We ran DFT-LDA on (La, Nb) co-doped monoclinic ZrO2 (P21/c) with 6.25% La and 6.25% Nb on the cation sites (stress-free, one quasi-random Zr28La2Nb2O64 cell) (remark: not checked against measurements) and found that its energy relative to the polar Pca21 phase is -19.7 meV per formula unit. We ran HSE06 on r2SCAN+rVV10 geometries on O-deficient, La-doped monoclinic ZrO2 (P21/c), 12.5% of cation sites holding La and 3.12% of O sites empty for charge neutrality (stress-free, one quasi-random Zr28La4O62 cell) (remark: not checked against measurements; the polar phase is strongly distorted) and found that its energy relative to the polar Pca21 phase is -20.0 meV per formula unit. We ran DFT (PBEsol) on Hf0.5Zr0.5O2 with the monoclinic P21/c structure and 18.8% cationic substitution by Ge (stress-free, one quasi-random Hf13Zr13Ge6O64 cell) (remark: not checked against measurements; the polar phase is strongly distorted; the monoclinic phase is strongly distorted) and found that its energy relative to the polar Pca21 phase is -43.5 meV per formula unit. When gadolinium and titanium co-doped monoclinic Hf0.5Zr0.5O2 (P21/c) on 6.25% and 3.12% of cation sites respectively, with 1.56% of O sites vacant for charge compensation (stress-free, one quasi-random Zr15Hf14Gd2TiO63 cell) is calculated with HSE06 on r2SCAN+rVV10 geometries (remark: not checked against measurements), the energy relative to the polar Pca21 phase is -58.1 meV per formula unit. We ran r2SCAN+rVV10 on ZrO2 with the monoclinic P21/c structure and 6.25% cationic substitution by Si (stress-free, one quasi-random Zr30Si2O64 cell) (remark: not checked against measurements) and found that its energy relative to the polar Pca21 phase is -27.8 meV per formula unit. When Hf0.5Zr0.5O2 with the monoclinic P21/c structure and 12.5% cationic substitution by Ce (stress-free, one quasi-random Hf14Zr14Ce4O64 cell) is calculated with DFT (PBEsol) (remark: not checked against measurements), the energy relative to the polar Pca21 phase is -29.5 meV per formula unit. When Ti-doped antipolar orthorhombic Pbca Hf0.5Zr0.5O2 with 9.38% of the cation sites occupied by Ti (stress-free, one quasi-random Zr15Hf14Ti3O64 cell) is calculated with DFT (PBEsol) (remark: not checked against measurements), the energy relative to the polar Pca21 phase is -8.5 meV per formula unit. We ran DFT (PBEsol) on the non-polar Pbcn phase of Hf0.5Zr0.5O2 with 6.25% of the cations replaced by Sc and 6.25% by Ta (stress-free, one quasi-random Hf14Zr14Sc2Ta2O64 cell) (remark: not checked against measurements) and found that its energy relative to the polar Pca21 phase is 71.0 meV per formula unit.